Crystal, Space group, Case, Method, Remark, ΔEf [eV per atom], experimental value
NbWMoS6, "Cm, #8", "nanosheet, 1-layer-thick film", MACE-MPA-0 (machine-learned potential), doubtful: it includes the strain energy of another functional's geometry, -0.90, -
BaSr3S6, "Imm2, #44", -, r²SCAN, -, -1.87, -
Sc3In2N5, "C2/m, #12", -, PBEsol, -, -1.13, -
wurtzite InN, P63mc, -, PBE, -, 0.10, formation enthalpy -4.2 kcal/mol (298 K)
HfZrSe2Te2, P2/m, "sheet, 1 layer", rev-vdW-DF2, doubtful: it includes the strain energy of another functional's geometry, -1.05, -
Bi8O8TeSe3, C2/m, -, SevenNet-l3i5 (machine-learned potential), -, -0.96, -
ZrO2 (zirconium oxide), "Pca21, #29", -, PBE, doubtful: it includes the strain energy of another functional's geometry, -3.45, "ZrO2 (monoclinic, P21/c): formation enthalpy -261.5 kcal/mol (298 K)"
Na4SSe, "P4/mmm, #123", -, AM05, -, -1.08, -
BiSb3Te6, "Pm, #6", -, PET-MAD-S 1.6+D3(BJ) (machine-learned potential), -, -0.19, -
NbTiO4, "Cmmm, #65", -, SevenNet-l3i5 (machine-learned potential), -, -2.71, -
MgSn5O6, "Cm, #8", "nanosheet, 1-layer-thick film", LDA, doubtful: it includes the strain energy of another functional's geometry, -1.66, -
Ruddlesden-Popper Ba2ZrO4, I4/mmm, -, LDA, doubtful: it includes the strain energy of another functional's geometry, -3.47, -